Computed values

BaGe2P2 (P4_2mc), temperature: 300, bands: hse06, carriers: holes, doping: 19
functional: perturbation theory (r2SCAN)
electronic permittivity, as AMSET was given it: 10.9

NaY2SeS2 (P63/mmc), start: r²SCAN
functional: G0W0@r2SCAN
lifetime of electrons at 2 eV by G0W0: 2.1 fs
inelastic mean free path of electrons at 2 eV by G0W0: 0.8 nm
inelastic mean free path of electrons at 5 eV by G0W0: 0.5 nm

MnNi2S3 (P6_3/mmc)
functional: Meep, on r2SCAN with the gap of HSE06
wire-grid extinction ratio at 193 nm: 37.9 dB
wire-grid transmittance at 193 nm: 27 %

BCuP4 (P4_1)
functional: a learned potential, on a structure that the potential relaxed and DFT didn't
volume by a learned potential, on a structure that it relaxed and DFT didn't: 15.36 Å³ per atom
formation energy by a learned potential, on a structure that it relaxed and DFT didn't: -0.122 eV per atom
energy above rivals by a learned potential, on a structure that it relaxed and DFT didn't: 135 meV per atom